Calculated properties

## NbRuZn4 (space group F-43m)
r2SCAN results
real dielectric function ε1(633 nm): 9.0
imaginary part of the relative permittivity at 633 nm: 35